Simulation summary

Crystal & Space group & Functional & Modulus of rigidity (G) [GPa] & Young modulus [GPa] & measured \\
\hline
magnesium aluminum oxide spinel & - & r2SCAN meta-GGA & 107 & 272 & shear modulus 107 GPa (ceramic, extrapolated to zero porosity), Young's modulus 280 GPa (ceramic, 298 K, extrapolated to zero porosity) \\
Sc1 Si1 Te1 & P4/nmm, no. 129 & r²SCAN+D4 & 44 & 109 & - \\
TiNb3C3 & Pm-3m & DFT (PBEsol) & 106 & 281 & - \\
LaThSbSiO4 & Pbcm & r2SCAN meta-GGA & 50 & 131 & - \\
Cu1 Ni2 Sn3 Zr3 & P3m1, no. 156 & r2SCAN meta-GGA & 74 & 186 & - \\
Se2S & C2 & r²SCAN+rVV10 & 10 & 26 & - \\
Ag1 Cl2 Li1 & R-3m, no. 166 & r²SCAN+rVV10 & 13 & 36 & - \\
Ba2 Nb5 O12 V3 & Cmmm, no. 65 & r2SCAN meta-GGA & 126 & 314 & - \\